{"formula": "Ta at the (10-13)[1-210] symmetric tilt grain boundary in hcp Ru", "case": "substituting on the most compressed Ru site, one solute atom per 0.67 nm²", "xc": "DFT (r2SCAN)", "remark": "this method missed its lab check", "dopant or impurity segregation energy, bulk Ru substitutional site as zero (negative if trapped) [eV]": 0.10}